According to r²SCAN, a neutral barium monovacancy in cubic Ba2ZrSnO6 [#225] (Ba-rich) has a unrelaxed formation energy of 10.62 eV and a change of net moment of 1.9 μB. According to r²SCAN, a neutral barium monovacancy in triclinic Ba2Ru7O18 [#2] (Ba-rich) has a unrelaxed formation energy of 8.91 eV and a change of net moment of 2 μB. According to r2SCAN+rVV10, a neutral selenium monovacancy in monoclinic Ba2CaSnSe4 [#10] (site 2n at 0.27 0.5 0.25, Se-rich) has a unrelaxed formation energy of 4.18 eV and a change of net moment of 0.0 μB. At the r²SCAN level, a neutral Zn vacancy in LaIr2Zn2 [P4/mmm] (Zn-rich) shows a unrelaxed formation energy of 2.14 eV and a change of net moment of 0.0 μB. At the r²SCAN level, a neutral manganese monovacancy in orthorhombic CsMnO4 (cesium permanganate) [#62] (Mn-rich) shows a unrelaxed formation energy of 15.40 eV. According to r²SCAN, a neutral oxygen monovacancy in monoclinic LaBiO4 [#15] (site 8f at 0.16 0.29 0.66, O-rich) has a unrelaxed formation energy of 2.28 eV and a change of net moment of 0.0 μB. According to r²SCAN, a neutral lanthanum monovacancy in hexagonal La7Pd3 [#186] (site 6c at 0.46 0.54 0.52, La-rich) has a unrelaxed formation energy of 1.86 eV. According to r²SCAN, a neutral yttrium monovacancy in orthorhombic YWB4 [#55] (Y-rich) has a unrelaxed formation energy of 6.03 eV. According to r²SCAN, a neutral Se vacancy in Sc5Se6 [C2/m] (site 4i at 0.25 0 0.75, Se-rich) has a unrelaxed formation energy of 4.47 eV and a change of net moment of 0.0 μB. According to r2SCAN+rVV10, a neutral silver monovacancy in chalcopyrite silver indium telluride (Ag-rich) has a unrelaxed formation energy of 0.77 eV. According to r²SCAN, a neutral In vacancy in La2RhIn8 [P4/mmm] (site 2e at 0 0.5 0.5, In-rich) has a unrelaxed formation energy of 1.13 eV and a change of net moment of 0.0 μB. According to r²SCAN, a neutral silicon monovacancy in orthorhombic TiCuSi [#62] (Si-rich) has a unrelaxed formation energy of 3.21 eV.